First-principles data

crystal; symmetry; case; functional; mean outward shift of the defect site's first shell of neighbours [Å]; largest shift of a host atom [Å]
SrZnSb2; I4/mmm; neutral vacant Sr site, 40 atoms/cell; r²SCAN; -0.040; 0.120
TaMoS3Se; R3m; neutral vacant Se site, 24 atoms/cell; r2SCAN+D3(BJ); -0.029; 0.061
ScHf3Ir12; P4/mmm; neutral vacant Ir site (site 1 of 5), 32 atoms/cell; r²SCAN; -0.012; 0.034
Ir2CuZn5; I4/mmm; neutral Cu-on-Zn antisite (next to 4 Ir and 8 Zn), 32-atom cell; r²SCAN; -0.018; 0.044